Calculations on a neutral Al vacancy (site 2 of 8) in Al8N7P (Cm) (32-atom cell, from the pure elements) with DFT (LDA) (remark: doubtful: it includes the strain energy of another functional's geometry) yield a formation energy of 4.40 eV.

Calculations on a substitutional Co impurity at the Ir site in MgNbIrNi (F-43m) (site fraction 1/8) with PET-OMat-S (machine-learned potential) yield a ΔE_sub of 1.03 eV.

With DFT-PBEsol, we obtain for Cd2Si2P3As (C2) a GH of 38.21 GPa, an E_Hill of 98.66 GPa and a Poisson's ratio (Hill) of 0.291.

Calculations on a substitutional Y impurity at the Bi site in rhombohedral BiFeO3 (site fraction 1/8) with MS-PBEl (remark: doubtful: it includes the strain energy of another functional's geometry) yield a ΔE_sub of -6.15 eV.